Calculated properties

* hydrogenated amorphous silicon carbonitride (a-SiCN:H, 39 at.% H, Si₃₆N₂₂C₂₈H₅₄ cell), reaction Si-N + NH3 → Si-NH2 + H-N of one molecule with one Si-N bond, at one 1.77 Å bond picked for a low transition state, with the attacked Si bonded to 2 N and 2 C, and the leaving N to 1 H and 2 Si at angles of 116° and 118° to the bond: PBE0-D3(BJ) on r2SCAN+rVV10 geometries (remark: barely checked against measurements; the glass is a bond-switching model; probably about 0.2 eV too low, to judge by coupled cluster on molecules) energy of the transition state with respect to the separated reactants (free molecule and glass) 0.70 eV, activation energy relative to the molecule's lowest-energy state next to the bond 1.15 eV